Computed values

At the r²SCAN level, the neutral V(S) defect (next to 1 Bi, 2 In and 1 Zn) in InBiZnS4 [Imma] (28-site supercell, all Δμ = 0 relative to the elemental phases) shows a formation energy E_f of 2.0 eV.
At the HSE06 level, the Rh(Pd) defect in C11b PdTi2 (on 1 of 9 sublattice sites) shows a DOS near EF (about ±0.4 eV) of 0.509 states/eV per atom.
According to vdW-DF-cx, the neutral Hf(Nb) defect in NbHfTe4 [P-3m1] (24-atom host supercell) has a DOS near EF (about ±0.4 eV) of 0.471 states/eV per atom.
According to optPBE-vdW, a neutral W vacancy in MnWO4 [Cmcm] (36-atom cell) (remark: not the ground state; doubtful) has a net spin magnetic moment per cell of 26 μ_B and a highest spin moment of any atom of 4.422 μ_B.
According to r²SCAN, the Ge(Si) defect (site 2 of 2) in PdSi3P4 [I-42m] (on 1 of 12 sublattice sites) has an a-axis length of 5.276 Å, a lattice parameter c of 10.54 Å, an average bond length at the dopant site (4 nearest neighbors) of 2.359 Å and a ΔV_atom/V_atom of 0.733 %.
At the GW (G₀W₀@r²SCAN) level, the (100) surface of CoPTe [Pca21] (5.8 Å film) shows a calculated lowest direct band-gap energy E_dir of 0.715 eV.
At the SG4 level, a sheet of Bi5SbS4Te5 [Cm] (2 layers) shows an ionization potential (IP) of 5.5 eV.
At the HSE06 level, VTi3O8 [P2/m] shows an a-axis length of 4.540 Å, a lattice parameter b of 2.952 Å and a lattice parameter c of 9.083 Å.
At the PBEsol level, the Pt(Rh) defect (site 2 of 2) in RhNb [P2/m] (on 1 of 12 sublattice sites) shows a DOS near EF (about ±0.4 eV) of 0.930 states/eV per atom.
According to r²SCAN, Cu3BiTe4 [Fmm2] has an a-axis length of 8.652 Å, a lattice parameter b of 8.654 Å, a lattice parameter c of 12.24 Å, a crystallographic density Dx of 6.595 g/cm³, a mean distance to the closest neighbouring atom of 2.608 Å and an avg. distance from Bi to its 4 NNs of 2.957 Å.
At the r²SCAN level, the (110) surface of Ca3Mg4Sc [P4/mmm] (5.3 Å film) (remark: doubtful) shows a DOS near EF (about ±0.2 eV) of 0.989 states/eV per atom.
According to r²SCAN, A15 Nb3Pb [Pm-3n] has a DOS near EF (about ±0.4 eV) of 1.109 states/eV per atom and an ω_max(Γ) of the simulation cell of 183.1 cm-1.
At the SCAN level, the neutral V(As) defect (site 2 of 4) in AlGa2As2Sb [Pm] (24-atom host supercell) (remark: doubtful: the moment doesn't fit the electron count, so bands are partly filled on this k-mesh) shows a net spin magnetic moment per cell of 0.629 μ_B and a highest spin moment of any atom of 0.048 μ_B.
At the SevenNet-0 (machine-learned potential) level, Ga3AlPt2Rh4Ir2Mn4 [Fmm2] shows an ω_max(Γ) of the simulation cell of 249.5 cm-1 and an E_mix (ref. Mn2IrRh2PtAl2 and Mn2IrRh2PtGa2, both P-4m2) of -1.017 meV/atom.
At the r²SCAN+rVV10 level, the neutral V(Sc) defect (site 1 of 3) in Al4InSc3N8 [Cm] (32-atom host supercell) shows a calculated largest energy gap near the Fermi level of 1.944 eV and a calculated energy gap between occupied and unoccupied states of 0.000 eV.
At the PBEsol level, the (101) surface of V5MoMn4 [P4/mmm] (8.5 Å film) shows a specific surface energy of 3.6 J m⁻².
According to PBEsol, Si3GeC6 [Cm] has an E_mix (ref. Si2C3 and Ge2C3, both Cm) of -9.775 meV/atom.
According to r²SCAN, Ga2CdHf [C2/m] has an a-axis length of 5.987 Å, a lattice parameter b of 5.984 Å, a lattice parameter c of 3.995 Å, a crystallographic density Dx of 9.986 g/cm³, a mean distance to the closest neighbouring atom of 2.907 Å and an avg. distance from Cd to its 12 NNs of 2.938 Å.
According to BLYP, D019 InNi3 has a DOS near EF (about ±0.4 eV) of 1.110 states/eV per atom and a highest spin moment of any atom of 0.174 μ_B.
According to PBEsol, CaCu3Si4O12 [Im-3] has a bulk modulus B0 of 263 GPa.
At the LDA level, the neutral V(As) defect (site 3 of 4) in Al5GaAs4Sb2 [P3m1] (48-atom host supercell) (remark: doubtful: the moment doesn't fit the electron count, so bands are partly filled on this k-mesh) shows a net spin magnetic moment per cell of 0.572 μ_B and a highest spin moment of any atom of 0.027 μ_B.
At the PBEsol level, the (10-10) face of Cd2MgSe3 [P-3m1] (6.8-Å-thick slab) shows an EA of 3.7 eV.
According to HSE06, Ca substituting for Sr (site 2 of 2) in alpha-SrSiO3 [C2/c] (1 in 6) has an energy of substitution of 0.2 eV.
According to HSE06, Ta4Co7RuAl4 [P-43m] has a net magnetization of 0.4 Bohr magnetons per atom.